First-principles data

formula & space group & case & theory & valence band maximum below the vacuum level [eV] \\
\hline
HfIn2O5 & - & (001) thin film, about 11 Å thick (on the ordered crystal's own axes), with Sc for the outermost In & PBEsol & 5.4 \\
PbSnS2 & P21/c & sheet, 3 layers & rVV10 & 4.7 \\
AsCdPPb & #9 & (010) slab, 8.6 Å film & r²SCANh & 5.4 \\
Zr2NiS4 & Cm & (010) surface, 7.3 Å film & SG4 & 4.6 \\
magnesium telluride (MgTe) & #59 & (010) slab, 14.0 Å film & HSE06 & 6.3 \\
Bi2In3La & #15 & (001) slab, 4.6 Å film & r2SCAN & 4.2 \\
tetragonal silver tantalate & - & (100) slab, 11.0 Å film & r2SCAN & 6.4 \\
Pb5S2SeTe2 & C2/m & (010) surface, 6.5 Å film & r2SCAN & 4.5 \\